formula, symmetry, method, lattice constant a [Å], lattice constant c [Å], density [g/cm³], mean distance to the nearest neighbour [Å], observed
ZnSe, R3m, r2SCAN, 4.003, 39.34, 5.270, 2.453, ZnSe (F-43m): density 5.27 g/cm³ (300 K)